{"formula": "SrMg3Au", "sg": "P21/m", "xc": "r2SCAN", "reflectance (450 nm) [%]": 70, "reflectance (550 nm) [%]": 71, "reflectance (633 nm) [%]": 73, "reflectance (650 nm) [%]": 73}